DD-r2SCANH gives Pt2SeS (Fmmm) a calculated energy gap of 1.02 eV.

HISS predicts that MoPt3 (Pmmn) (biaxially strained by +1.6% in the (100) plane) has a calculated energy gap of 0.00 eV.

HSE06 hybrid DFT predicts that CsRbLi2HfSe4 (P2) has a calculated energy gap of 3.55 eV.

evGW0@r2SCAN gives RbScGeCl6 (P312) (biaxially strained by -1.5% in the (10-10) plane) a calculated energy gap of 6.31 eV.

evGW0@r2SCAN gives ZnHfN2 (P3m1) a calculated energy gap of 3.35 eV.

Experiment gives unstrained BaAl2O4 (P63) a band gap of 5.8 eV (approximate). B1WC predicts that paraelectric barium aluminum oxide (+1.5% uniaxial strain parallel to [0001]) has a calculated energy gap of 5.47 eV.

WC gives TiZrGe2As2 (P4mm) a calculated energy gap of 0.00 eV.

HSE06 hybrid DFT predicts that MgSn4Se5 (R-3m) (+0.5% biaxial strain in the (0001) plane) has a calculated energy gap of 0.00 eV.

DFT (PBEsol) gives Al4PAs2Sb (P-4m2) (on the lattice of Ga4PAs2Sb) a calculated energy gap of 0.92 eV.

HSE06 hybrid DFT predicts that ZrAuHg4 (P6/mmm) has a calculated energy gap of 0.00 eV.

DFT (PBEsol) gives CdHfN2 (R-3m) (biaxially strained by -1.6% in the (0001) plane) a calculated energy gap of 1.68 eV.

DFT (PBEsol) predicts that LuAg2In (I4/mmm) has a calculated energy gap of 0.00 eV.

HSE12 gives C15 TiCo2 (Fd-3m) (biaxially strained by +2% in the (110) plane) a calculated energy gap of 0.00 eV.

HSEsol predicts that ScSnSbTe4 (R3m) (uniaxial [0001] strain of +2%, laterally clamped) has a calculated energy gap of 0.70 eV.

DFT-LDA predicts that LaAlPAs (R3m) has a calculated energy gap of 1.04 eV.

DFT-LDA predicts that Cd2Mg2S3Se (R3m) has a calculated energy gap of 1.62 eV.

In the lab, GaP (F-43m) shows a band gap of 2.26 eV (cubic, 300 K). HSE06 hybrid DFT gives zinc-blende gallium monophosphide a calculated energy gap of 2.28 eV.

r2SCAN meta-GGA predicts that LiZnPO4 (I-4) (-1% uniaxial strain along [100]) has a calculated energy gap of 4.91 eV.

WC predicts that La3NiAg2 (P4/mmm) has a calculated energy gap of 0.00 eV.

HISS gives Ga2AlAs3 (P31m) a calculated energy gap of 1.85 eV.

HSE06 hybrid DFT predicts that IrPtCu2Al4 (Cmm2) has a calculated energy gap of 0.00 eV.

WC predicts that AlAu2Cu9 (P-3m1) has a calculated energy gap of 0.00 eV.

HSE06 hybrid DFT predicts that ScGaAl2N4 (Cmmm) (+1.2% uniaxial strain along [100]) has a calculated energy gap of 3.44 eV.

r2SCAN meta-GGA gives GeSi5 (I-4m2) (-2% uniaxial strain parallel to [110]) a calculated energy gap of 0.46 eV.

HISS gives TiTa2Nb3 (P4/mmm) (+3% uniaxial strain along [110]) (remark: doubtful: it relaxed to a cell whose proportions differ from the given one's by over 8%) a calculated energy gap of 0.00 eV.

DFT-LDA gives Ta3Zr2CN4 (P3m1) (at the lattice parameters of Ta3Nb2CN4) a calculated energy gap of 0.00 eV.

LMBJ predicts that H4PbNCl3 (R3) (+3.38% shear strain between [1-100] and [0001]) has a calculated energy gap of 3.92 eV.

HSE06 hybrid DFT gives SnSi3 (P-4m2) (at 1 GPa) a calculated energy gap of 0.74 eV.

HSE06 hybrid DFT predicts that Sc2SbSe (R3m) has a calculated energy gap of 0.00 eV.

HSE06 hybrid DFT predicts that CaMgZn2Ga (I-4m2) has a calculated energy gap of 0.00 eV.

M06-SX gives Be2SnSiP4 (I-4) (+3% equibiaxial strain in (001), other strain components zero) a calculated energy gap of 1.92 eV.

HSE06 hybrid DFT gives Ti3WRu2 (P4/mmm) a calculated energy gap of 0.00 eV.